| formula | space group | functional | result |
|---|---|---|---|
| Tl5Te2Br | #140 | r2SCAN+rVV10 | average Tl Bader charge 0.43 e; average Te Bader charge -0.74 e; average Br Bader charge -0.68 e |
| ScGa6 | #125 | r2SCAN meta-GGA | hyperbolic window width 0.00 eV; average interband contribution to Im(ε) in the 800–2500 nm range 48 |
| (NO2)RuF6 | #65 | r2SCAN+rVV10 | absolute value of the nuclear quadrupole coupling constant of nitrogen 0.190 MHz; highest nuclear quadrupole resonance frequency of nitrogen 0.171 MHz; principal EFG component Vzz at the O site 12.9 ×10²¹ V/m²; EFG asymmetry (O) 0.01; absolute value of the nuclear quadrupole coupling constant of oxygen 7.96 MHz; highest nuclear quadrupole resonance frequency of oxygen 2.39 MHz |
| Cs4KPu3O12 | Immm | r2SCAN meta-GGA | electron m* (∥ c) 2.8 m_e; electron effective mass along the a axis 2.9 m_e; electron effective mass along the b axis 3.1 m_e |
| Y2RuIr | #123 | r2SCAN meta-GGA | nearest-neighbour Y–Ru distance 2.94 angstrom; nearest-neighbour Y–Ir distance 2.96 angstrom |
| Ag2IrF6 | #136 | r2SCAN meta-GGA | ρ_calc 6.15 g/cc |
| CuSbTe | #62 | r2SCAN+rVV10 | copper 3d density of states at the Fermi energy per eV per copper atom 0.016; antimony 5s density of states at the Fermi energy per eV per antimony atom 0.003; antimony 5p density of states at the Fermi energy per eV per antimony atom 0.035; tellurium 5s density of states at the Fermi energy per eV per tellurium atom 0.003; tellurium 5p density of states at the Fermi energy per eV per tellurium atom 0.036 |
| V5Zn | #12 | r2SCAN meta-GGA | smallest vanadium–vanadium separation d_min 2.55 angstrom; nearest-neighbour V–Zn distance 2.61 angstrom |